DFT (PBE) run on tausonite (SrTiO3), pressurized to 4.5 GPa finished: mean electronic relative permittivity = 6.176, long-wavelength refractive index (mean over directions) = 2.485, birefringence (extraordinary less ordinary index) = 0.000; vs measured: SrTiO3 (Pm-3m) at ambient pressure: refractive index 2.409 (single crystal, at 589 nm, Verneuil boule); SrTiO3 (perovskite, Pm-3m) at ambient pressure: electronic permittivity 5.2; SrTiO3 (phase not stated) at ambient pressure: size of the birefringence 0.0024 (single crystal, fully 18O-substituted, approximate low-temperature maximum, under 1.40 kV/cm along [110], rotating analyzer)